DFT results

r2SCAN+rVV10 run on bare NiAl(110), surface Al atom (bonded to 6 Ni and 4 Al, and to O of the adsorbate; 0.1 Å above the adsorbate-free surface's top heavy atom) beside intact adsorbed H2O, coverage 1.08 per nm² finished: min. Al-Ni bond distance = 2.50 Å, distance from Al to its farthest bonded Ni neighbor = 2.65 Å, smallest bonded Al–Al distance = 2.86 Å, largest bonded Al–Al distance = 3.02 Å, Al–O bond length to the adsorbate = 2.04 Å
rev-vdW-DF2//r2SCAN+rVV10 run on Ru(0001) (clean surface), reaction [C2H3O2]* + HfCp(OMe)3 → OMe* + [C2H3O2]Hf(C5H5)(OMe)2* (HfCp(OMe)3 = (cyclopentadienyl)trimethoxohafnium) at a full inhibitor layer of acetic acid (bound by AcOH → C2H3O2* + ½ H2; 7.6 per nm²), less one molecule per cell,, 1.57 nm² cell (remark: not checked against measurements) finished: E(adsorbed products) − E(separated reactants) = 0.20 eV
HSE06-D3(BJ)//r2SCAN+rVV10 run on (001)-oriented tetragonal SrTiO3 with a clean SrO-terminated surface, etch step *OH + *OH → *O + H2O(g) (H2O forming from OH and a neighbouring OH; once the site has reacted with 2 HBr), 1.21 nm² cell (remark: not checked against measurements; the product is barely a minimum) finished: E_des(product) = 1.07 eV
ωB97X-D3(BJ) run on gaseous LuH3⁻, doublet, anion of: lutetium trihydride finished: central atom–ligand distance d(Lu–H) = 1.994 Å, θ(H–Lu–H) = 107 deg
ωB97M-V//ωB97X-D3(BJ) run on gas-phase dissociation BaMe⁻ → Ba + CH3⁻ (remark: not checked against measurements) finished: D(0 K) = 2.45 eV
LAK ΔSCF on r2SCAN geometries run on low-density a-InGaZnO4 model with ρ = 4.75 g·cm⁻³, In atom (with a share of the trapped electrons; neighbours O at 2.12 and 2.19 Å; nearest metal In at 3.39 Å; 3.6 Å from the defect) at interstitial H (charge -1; as a hydroxyl; nearest metals Zn at 2.5 Å, In at 2.7 Å, In at 2.7 Å, Ga at 2.9 Å and Ga at 3.6 Å) (remark: not checked against measurements; a learned potential made the glass; it may ionize in a larger cell; metals trap two of the electrons, and in HSE06 such forms are almost never as stable as charge +1; without the cell's charged background, about 0.2 eV higher per unit of positive charge) finished: ΔBE(In 3d) relative to the In mean in the defect-free film = -0.77 eV
scalar-relativistic r2SCAN run on isolated neutral P–Lu diatomic system, lowest electronic state found, positive if the Lu end is positive finished: dipole moment at R = 2 Å = 5.26 D, dipole moment at R = 2.2 Å = 6.33 D
a mean-field microkinetic model on optB88-vdW//rev-vdW-DF2 (worse than guessing on published processes) run on IrAl film grown by thermal ALD from successive Ir(CH2CHCH2)(CO)3, AlI3 and H2 exposures, in that order, on Al/Ir-terminated IrAl(110), doses: 10 Pa for 2 s then 100 Pa for 10 s then 100 Pa for 10 s, with 5 s purges (remark: this model missed its lab check; growth from the precursor alone may be false; the model has no sink for the precursor's carbon, so any that stays limits growth; no growth of IrAl, with solid C favoured; that may be false, as this functional puts deposition too far uphill; not yet steady) finished: net number of Al atoms deposited per unit area per cycle at 100 °C = 0.073 atoms/nm², net number of Ir atoms deposited per unit area per cycle at 100 °C = 0.073 atoms/nm²
rev-vdW-DF2 run on sublimation 1/2 Al2(C4H10NO)2(Me)4(s) → AlC6H16NO(g) (C4H10NO has SMILES CNCCC[O-]), molecular crystal, space group P21/c, 2 formula units per primitive cell (remark: this method missed its lab check on differences between like compounds; probably too high, as the crystal has no thermal expansion or disorder) finished: ΔS_sub(298 K, 1 bar) = 220 J/(mol K)
optB88-vdW//rev-vdW-DF2 run on chlorine-assisted abstraction CH3CH2OH* + Cl* → CH3CH2O* + HCl* on Rh(111) precovered with 6.0 Cl per nm², 1.01 nm² cell (remark: not checked against measurements) finished: reaction energy with each species adsorbed separately = 0.98 eV
r2SCAN+rVV10 run on SiH2Cl2 adsorbed on bare rutile-phase SnO2(110), coverage 0.78 per nm², intact (remark: not checked against measurements; depends on the slab's thickness; at best metastable, as a reacted form is lower in r2SCAN+rVV10) finished: adsorbate binding energy E_b (more negative = stronger binding) = -1.15 eV
HSE06 run on F dopant at the O site of amorphous In-Ga-O with cation ratio In:Ga = 1:2, at an O site originally bonded to Ga at 1.94 Å, Ga at 1.97 Å, In at 2.19 Å (remark: a learned potential made the glass; not checked against measurements; one site in one model) finished: reaction energy for filling the oxygen vacancy with ½F2 (charge state 0 → +1, Fermi level at the CBM, negative if favorable) = -5.00 eV, reaction energy for filling the oxygen vacancy with ½F2 (charge state +2 → +1, Fermi level at the CBM, negative if favorable) = -4.28 eV